DFT results

TiNiPd6 [P4/mmm] | DFT-r2SCAN | average Bader volume per Ti atom: 9.4 Å^3 | average Bader volume per Ni atom: 11.5 Å^3 | average Bader volume per Pd atom: 15.8 Å^3
CaAgAuAl2 [Imm2] | DFT-r2SCAN | average Bader volume per Ca atom: 14.3 Å^3 | average Bader volume per Ag atom: 25.0 Å^3 | average Bader volume per Au atom: 32.8 Å^3 | average Bader volume per Al atom: 15.2 Å^3